[r2SCAN] ScMoGe [Pnma]: absorption of a small sphere in water (400 to 700 nm) = 11 μm²/μm³, absorption of a small sphere in water (700 to 1350 nm) = 4.3 μm²/μm³
[r2SCAN] ZrTaMoIr [F-43m]: absorption of a small sphere in water (400 to 700 nm) = 7.3 μm²/μm³, absorption of a small sphere in water (700 to 1350 nm) = 3.2 μm²/μm³
[r2SCAN] BaLa₂Ag₂Sn₂ [R3̄m, No. 166]: absorption of a small sphere in water (400 to 700 nm) = 14 μm²/μm³, absorption of a small sphere in water (700 to 1350 nm) = 2.6 μm²/μm³
[r2SCAN] YPd [Pnma]: absorption of a small sphere in water (400 to 700 nm) = 22 μm²/μm³, absorption of a small sphere in water (700 to 1350 nm) = 6.4 μm²/μm³